Calculated properties

| Crystal | Symmetry | Case | Functional | Remark | Result |
|---|---|---|---|---|---|
| fluorite-type CoSi₂ | Fm-3m | Si_Co×, 24-atom simulation cell | AM05 | - | D(E) averaged from about 0.4 eV below to about 0.4 eV above EF 0.249 states/eV per atom |
| NbWS2Se2 | P-6m2 | neutral S interstitial, 24-atom cell | PBE+D3(BJ) | doubtful: the cells may differ in a second way, such as a distortion that only some of them made, so their differences needn't come from the stated change | D(E) averaged from about 0.4 eV below to about 0.4 eV above EF 0.165 states/eV per atom |
| CSi5 | I-4m2 | - | LAK | - | D(E) averaged from about 0.4 eV below to about 0.4 eV above EF 0.032 states/eV per atom |
| Nb₃Mo₃Al₂ | Pmm2 | - | LDA | doubtful | D(E) averaged from about 0.4 eV below to about 0.4 eV above EF 0.807 states/eV per atom |
| BAlSb₂ | R3m | Va_Al×, 28-atom simulation cell | LDA | - | D(E) averaged from about 0.4 eV below to about 0.4 eV above EF 0.203 states/eV per atom |
| Pt₂RuNiSi₄ | Pm | - | r2SCAN | - | D(E) averaged from about 0.4 eV below to about 0.4 eV above EF 0.306 states/eV per atom |
| TaMo₃ | R-3m | Va_Ta×, 32-atom simulation cell | optB88-vdW | - | D(E) averaged from about 0.4 eV below to about 0.4 eV above EF 0.659 states/eV per atom |
| ZrW2 | Fd-3m | Sc substituting for Zr, 25% Sc | PBE | - | D(E) averaged from about 0.4 eV below to about 0.4 eV above EF 0.602 states/eV per atom |
| MoReS₄ | P-1 | P_S (site 3 of 4), 1/16 substitution | LDA | - | D(E) averaged from about 0.4 eV below to about 0.4 eV above EF 0.359 states/eV per atom |
| IrCuAl₄ | R-3m | Fe_Ir, 1/4 substitution | r2SCAN | - | D(E) averaged from about 0.4 eV below to about 0.4 eV above EF 0.384 states/eV per atom |
| LaCu₂Si₂ | I4/mmm | Pt_Cu, 1/10 substitution | PBE | - | D(E) averaged from about 0.4 eV below to about 0.4 eV above EF 0.309 states/eV per atom |
| BaAg₄Sb₂ | R-3m | Va_Ag× (7-fold site), 28-atom simulation cell | PBEsol | - | D(E) averaged from about 0.4 eV below to about 0.4 eV above EF 0.209 states/eV per atom |
| HfTiB₄ | Immm | - | RPBE | - | D(E) averaged from about 0.4 eV below to about 0.4 eV above EF 0.121 states/eV per atom |
| CaHfNi10 | P6/mmm | - | LAK | - | D(E) averaged from about 0.4 eV below to about 0.4 eV above EF 0.798 states/eV per atom; spin polarization near the Fermi level -55.91 %; largest local spin magnetic moment μ_spin 0.575 μB |
| Ta₃Nb₂C₅ | C2/m | W_Ta (site 1 of 2), 16.7% W doping | PBEsol | - | D(E) averaged from about 0.4 eV below to about 0.4 eV above EF 0.344 states/eV per atom |
| Ti₅CN₄ | R-3m | - | PBE | - | D(E) averaged from about 0.4 eV below to about 0.4 eV above EF 0.390 states/eV per atom |